According to r²SCAN, silver titanyl phosphate [C2/c] has a minimum phosphorus–oxygen bond distance d_min of 1.54 angstrom, a minimum titanium–oxygen bond distance d_min of 1.86 angstrom and a minimum silver–oxygen bond distance d_min of 2.28 angstrom.
According to r²SCAN, Zr₂AuO [Cmcm] has a free-carrier plasma energy without interband screening of 3.54 eV, a minimum unscreened plasma energy over polarizations of 2.65 eV, an energy of the lowest plasmon mode of 14.60 eV, a localized surface plasmon resonance quality factor −ε1/ε2 at 633 nm of 0.14, an opaque-surface solar absorptance α_sol of 42 % and a fraction of daylight transmitted by a 10-nm-thick film of 25 %.